First-principles data

r²SCAN+rVV10 run on adsorbate-free GaSb(110), reaction CCl4(g) → CCl3* + Cl* (dissociative adsorption; CCl3 goes to the Sb atom and Cl to the Ga atom) at two bonded surface atoms (bare Ga and bare Sb), surface cell area 1.58 nm² finished: length of the newly formed C-Sb bond in the product = 2.24 Å, length of the newly formed Cl-Ga bond in the product = 2.20 Å
r²SCAN+rVV10 run on adsorbate-free InSb(110), reaction CBr4(g) → CBr3* + Br* (dissociative adsorption; CBr3 goes to the Sb atom and Br to the In atom) at two bonded surface atoms (bare In and bare Sb), surface cell area 1.80 nm² finished: length of the newly formed C-Sb bond in the product = 2.25 Å, length of the newly formed Br-In bond in the product = 2.54 Å